| formula | space group | functional | result |
|---|---|---|---|
| Sc4BiAsTe2 | P2/m | r2SCAN | Sc–As nearest-neighbor distance 2.72 angstrom; Sc–Bi nearest-neighbor distance 2.91 angstrom; Sc–Te nearest-neighbor distance 2.92 angstrom |
| ScNiPdPt intermetallic | Pmmm, orthorhombic | r2SCAN | Ni–Pt nearest-neighbor distance 2.73 angstrom; Sc–Pd nearest-neighbor distance 2.73 angstrom |
| Zr5C4O | Immm, orthorhombic | r2SCAN | Zr–C nearest-neighbor distance 2.24 angstrom; Zr–O nearest-neighbor distance 2.34 angstrom |
| magnesium iron germanide (MgFe4Ge6) | I-42m, tetragonal | r2SCAN | Fe–Ge nearest-neighbor distance 2.32 angstrom; Mg–Fe nearest-neighbor distance 2.99 angstrom |
| Ca2Ru2Zn intermetallic | Immm, orthorhombic | r2SCAN | nearest-neighbour spacing d(Ru–Ru) 2.36 angstrom; Ru–Zn nearest-neighbor distance 2.59 angstrom; Ca–Zn nearest-neighbor distance 3.05 angstrom |
| KCuCl2F | I4/mcm, tetragonal | r²SCAN+U | Cu–F nearest-neighbor distance 1.93 angstrom; Cu–Cl nearest-neighbor distance 2.27 angstrom; K–Cl nearest-neighbor distance 3.22 angstrom |
| epsilon-Cu3Sn | Pmmn, orthorhombic | r2SCAN | nearest-neighbour spacing d(Cu–Cu) 2.58 angstrom; Cu–Sn nearest-neighbor distance 2.70 angstrom |
| Au5Ge2Sb2 | C2/m, monoclinic | r2SCAN | Au–Ge nearest-neighbor distance 2.53 angstrom; Au–Sb nearest-neighbor distance 2.74 angstrom |
| palladium silver selenide (Pd2AgSe) | Cmcm, orthorhombic | r2SCAN | Pd–Se nearest-neighbor distance 2.58 angstrom; Pd–Ag nearest-neighbor distance 2.75 angstrom |
| AgFeBr5 | C2/c | r²SCAN+U+rVV10 | Fe–Br nearest-neighbor distance 2.32 angstrom; Ag–Br nearest-neighbor distance 2.60 angstrom |
| C12H12BBrCdN8 | P4/n, tetragonal | r²SCAN+rVV10 | C–H nearest-neighbor distance 1.08 angstrom; C–N nearest-neighbor distance 1.32 angstrom; B–N nearest-neighbor distance 1.55 angstrom; Cd–N nearest-neighbor distance 2.30 angstrom; Cd–Br nearest-neighbor distance 2.82 angstrom |
| LuCoO3 perovskite | - | r²SCAN+U | Co–O nearest-neighbor distance 1.91 angstrom; Lu–O nearest-neighbor distance 2.17 angstrom |
| Sc3Al3C2O5 | P63/mmc | r2SCAN | Al–O nearest-neighbor distance 1.84 angstrom; Al–C nearest-neighbor distance 2.01 angstrom; Sc–O nearest-neighbor distance 2.13 angstrom; Sc–C nearest-neighbor distance 2.38 angstrom |
| Nb6VCr intermetallic | I4/mmm, tetragonal | r2SCAN | Nb–Cr nearest-neighbor distance 2.77 angstrom; Nb–V nearest-neighbor distance 2.77 angstrom; nearest-neighbour spacing d(Nb–Nb) 2.83 angstrom |
| TlInSnBr6 | P312 | r²SCAN+rVV10 | In–Br nearest-neighbor distance 2.70 angstrom; Sn–Br nearest-neighbor distance 2.97 angstrom; Tl–Br nearest-neighbor distance 3.26 angstrom |
| rubidium osmium oxide (RbOsO4) | I4_1/a, tetragonal | r2SCAN | Os–O nearest-neighbor distance 1.74 angstrom; Rb–O nearest-neighbor distance 2.93 angstrom |
| Ta3NbRu intermetallic | C2/m, monoclinic | r2SCAN | Ta–Ru nearest-neighbor distance 2.69 angstrom; nearest-neighbour spacing d(Nb–Nb) 2.75 angstrom |
| Ba2AgO2Br | R-3m, rhombohedral | r²SCAN+rVV10 | Ag–O nearest-neighbor distance 2.02 angstrom; Ba–O nearest-neighbor distance 2.55 angstrom; Ba–Br nearest-neighbor distance 3.42 angstrom |
| Sc6Ru5Ag | Immm | r2SCAN | Sc–Ru nearest-neighbor distance 2.73 angstrom; Sc–Ag nearest-neighbor distance 2.85 angstrom |
| Ba5Au2Zn5 intermetallic | C2/m, monoclinic | r2SCAN | Au–Zn nearest-neighbor distance 2.62 angstrom; nearest-neighbour spacing d(Zn–Zn) 3.36 angstrom; Ba–Au nearest-neighbor distance 3.38 angstrom; Ba–Zn nearest-neighbor distance 3.39 angstrom |
| C13H11CuNO4 | Cc, monoclinic | r²SCAN+rVV10 | H–O nearest-neighbor distance 0.99 angstrom; H–C nearest-neighbor distance 1.08 angstrom; C–O nearest-neighbor distance 1.24 angstrom; N–C nearest-neighbor distance 1.29 angstrom; nearest-neighbour spacing d(C–C) 1.36 angstrom; N–Cu nearest-neighbor distance 1.89 angstrom |
| La2YAl intermetallic | P4/mmm, tetragonal | r2SCAN | nearest-neighbour spacing d(La–La) 3.42 angstrom; Y–Al nearest-neighbor distance 3.42 angstrom |
| Hf4MnBi2 intermetallic | I4/mcm, tetragonal | r2SCAN | nearest-neighbour spacing d(Mn–Mn) 2.65 angstrom; Hf–Mn nearest-neighbor distance 2.68 angstrom; Hf–Bi nearest-neighbor distance 3.04 angstrom |
| Rb2Cu3F8 | C2/m | r2SCAN | Cu–F nearest-neighbor distance 1.88 angstrom; Rb–F nearest-neighbor distance 2.70 angstrom |
| CaAuZn2 intermetallic | Cmcm, orthorhombic | r2SCAN | nearest-neighbour spacing d(Zn–Zn) 2.59 angstrom; Au–Zn nearest-neighbor distance 2.70 angstrom; Ca–Au nearest-neighbor distance 2.94 angstrom |
| C19H18N2O | P-1, triclinic | r²SCAN+rVV10 | C–H nearest-neighbor distance 1.08 angstrom; C–N nearest-neighbor distance 1.28 angstrom; C–O nearest-neighbor distance 1.36 angstrom; nearest-neighbour spacing d(C–C) 1.37 angstrom |
| sodium lithium titanium nitride (NaLiTiN2) | C2/m, monoclinic | r2SCAN | Ti–N nearest-neighbor distance 1.92 angstrom; Li–N nearest-neighbor distance 1.97 angstrom; Na–N nearest-neighbor distance 2.35 angstrom |
| Na3Pa2NpTe6 | C2/m | r²SCAN+rVV10 | Pa–Te nearest-neighbor distance 3.11 angstrom; Np–Te nearest-neighbor distance 3.15 angstrom; Na–Te nearest-neighbor distance 3.17 angstrom |
| Ca4UN4 | C2/m | r2SCAN | U–N nearest-neighbor distance 2.27 angstrom; Ca–N nearest-neighbor distance 2.40 angstrom |
| tin sulfide (Sn3S) | Pmm2, orthorhombic | r²SCAN+rVV10 | Sn–S nearest-neighbor distance 2.67 angstrom; nearest-neighbour spacing d(Sn–Sn) 2.96 angstrom |
| ScPd2Sb | Pmmn | r2SCAN | Sc–Pd nearest-neighbor distance 2.78 angstrom; Pd–Sb nearest-neighbor distance 2.80 angstrom |
| La8SbP3Te4 | R-3m, rhombohedral | r²SCAN+rVV10 | La–P nearest-neighbor distance 3.01 angstrom; La–Sb nearest-neighbor distance 3.14 angstrom; La–Te nearest-neighbor distance 3.20 angstrom |